DFT results

SrCF [No. 12] / RPA@r2SCAN / formation energy: -2.2 eV/atom